Simulation summary

We ran golden rule with model ε(q) on k·p from HSE with spin-orbit coupling, exact exchange interpolated by composition on Ga3InAs2Sb2 strained by +2% and found that its log10 of the direct electron Auger coefficient Cn is -26.06 cm⁶/s and its common logarithm of the Auger coefficient for the direct ehh process is -26.03 cm⁶/s.
When Ga3InAs4 at +1.1% strain is calculated with golden rule with model ε(q) on k·p from HSE with spin-orbit coupling, exact exchange interpolated by composition, the log10 of the direct electron Auger coefficient Cn is -30.60 cm⁶/s.
We ran golden rule with model ε(q) on k·p from HSE with spin-orbit coupling, exact exchange interpolated by composition on GaIn3As3Sb at −1% strain and found that its log10 of the direct electron Auger coefficient Cn is -26.33 cm⁶/s and its common logarithm of the Auger coefficient for the direct ehh process is -26.28 cm⁶/s.
We ran VASP (mBJ) on InAs strained by +0.6% and found that its log10 of the direct electron Auger coefficient Cn is -27.15 cm⁶/s, its common logarithm of the Auger coefficient for the direct ehh process is -27.65 cm⁶/s and its energy offset of the lowest satellite valley (X or L) is 1.04 eV.
When Ga2In2AsSb3 strained by −2% is calculated with golden rule with model ε(q) on k·p from HSE with spin-orbit coupling, exact exchange interpolated by composition, the log10 of the direct electron Auger coefficient Cn is -26.21 cm⁶/s.
We ran VASP (mBJ) on GaInAs2 strained by +1.4% and found that its log10 of the direct electron Auger coefficient Cn is -28.75 cm⁶/s, its common logarithm of the Auger coefficient for the direct ehh process is -28.09 cm⁶/s and its energy offset of the lowest satellite valley (X or L) is 0.564 eV.
When AlGa2InSb4 strained by −1% is calculated with VASP (HSE06, coarse mesh), the log10 of the direct electron Auger coefficient Cn is -28.49 cm⁶/s, the common logarithm of the Auger coefficient for the direct ehh process is -28.61 cm⁶/s and the energy offset of the lowest satellite valley (X or L) is 0.0251 eV.
When GaSb is calculated with VASP (HSE06, coarse mesh), the log10 of the direct electron Auger coefficient Cn is -30.21 cm⁶/s and the energy offset of the lowest satellite valley (X or L) is 0.182 eV.
We ran VASP (HSE06, coarse mesh) on Ga4AsSb3 strained by +2% and found that its log10 of the direct electron Auger coefficient Cn is -27.40 cm⁶/s, its common logarithm of the Auger coefficient for the direct ehh process is -26.56 cm⁶/s and its energy offset of the lowest satellite valley (X or L) is -0.132 eV.
We ran VASP (HSE06, coarse mesh) on the calculated In2AsP structure and found that its log10 of the direct electron Auger coefficient Cn is -30.30 cm⁶/s and its energy offset of the lowest satellite valley (X or L) is 0.968 eV.